Calculated properties

decomposition of surface-bound CH₃NHCH₂ to surface-bound CH₃NHCH and hydrogen adatom on Ru(0001) by rev-vdW-DF2 (remark: not checked against measurements) => reaction energy at infinite separation of the adsorbed species -0.23 eV
ALD surface step NH₃* + Br* → NH₂* + HBr* on Mo(110) with 3.6 nm⁻² of preadsorbed Br, surface cell area 1.12 nm² by r2SCAN+rVV10//rev-vdW-DF2 (remark: not checked against measurements) => reaction energy at infinite separation of the adsorbed species 1.68 eV
the reaction SiHF3* → SiHF2* + F* on Ni/Si-terminated NiSi(111) by optB88-vdW//rev-vdW-DF2 (remark: not checked against measurements) => reaction energy at infinite separation of the adsorbed species -0.88 eV
clean (100) surface of TiN, reaction [C5H7O2]* + Mo(PhEt)2 → [C5H7O2]Mo(PhEt)* + PhEt (Mo(PhEt)2 = bis(ethylbenzene)molybdenum) at a full inhibitor layer of acetylacetone (enol) (bound by Hacac → C5H7O2* + ½ H2; 3.4 per nm²), 1.78 nm² supercell by optB88-vdW//r2SCAN+rVV10 (remark: not checked against measurements; the separated products may be too high) => overall energy change of reaction from isolated reactants to isolated products 1.38 eV
a-Ta₂O₅ slab with 4.7 surface OH per nm², reaction O-H* + HfCl4 → O-HfCl3* + HCl at a full inhibitor layer of butylphosphonic acid (bound by BuPO3H2 + OH* → PC4H10O3* + H2O; 4.7 per nm²), less one molecule per cell,, 1.27 nm² supercell by HSE06-D3(BJ)//r2SCAN+rVV10 (remark: not checked against measurements; one patch of a glass that a learned potential made; the reference layer relaxed to a lower form; the slab has a lower form) => overall energy change of reaction from isolated reactants to isolated products 0.27 eV
the reaction SiICH3* → SiCH3* + I* on Si-terminated tetragonal MoSi2(112) by rev-vdW-DF2 (remark: not checked against measurements; the surface itself rearranges) => reaction energy at infinite separation of the adsorbed species -0.31 eV
Si(111) (rest of the surface covered with H), reaction CH3* + H* → CH4(g) (recombinative desorption) at two neighbouring top atoms (Si-CH3 and Si-H), 1.15 nm² supercell by r2SCAN+rVV10 (remark: not checked against measurements; a state with two lone dangling bonds may have a lower, spin-polarized form) => reaction energy to the separated products 2.13 eV, reaction energy (to the adsorbed products, before desorption) 2.03 eV, energy change on desorption of the product molecule (adsorbed → gas) 0.10 eV
decomposition of surface-bound SiCH₃ to surface-bound CH₃ and silicon adatom on Cu(111) by optB88-vdW//rev-vdW-DF2 (remark: not checked against measurements) => reaction energy at infinite separation of the adsorbed species 1.15 eV